Simulation summary

| crystal | symmetry | functional | remark | formation energy [eV/atom] |
|---|---|---|---|---|
| Al2GaRuSc3Ge2 | Amm2 | hybrid DFT (HSE06) | doubtful: it includes the strain energy of another functional's geometry | -0.89 |
| HgAu2SiS3Se | Cm | hybrid DFT (HSE06) | - | -0.27 |
| SrLaF5 | C2/c | DFT (PBEsol) | - | -4.02 |
| TiTa3Zr4Ge4 | I-42m | hybrid DFT (HSE06) | - | -0.77 |
| Nb5In3 | Cmmm | hybrid DFT (HSE06) | - | -0.07 |
| Al3GaN2As2 | P3m1 | hybrid DFT (HSE06) | - | -0.41 |
| CuAg2Co3 | C2/m | rev-vdW-DF2 | doubtful: it includes the strain energy of another functional's geometry | 0.28 |
| Zn3RhCa2 | R-3m | DFT (PBEsol) | - | -0.38 |
| Nb2ScLaO8 | I-4 | DFT (PBEsol) | - | -3.12 |
| Cu2RhPt | Cmmm | OFR2 | - | 0.03 |
| SnHfO4 | Pnc2 | DFT (PBEsol) | - | -2.61 |
| ZnHg2O3 | Cc | MACE-MPA-0+D3(BJ) (machine-learned potential) | - | -0.74 |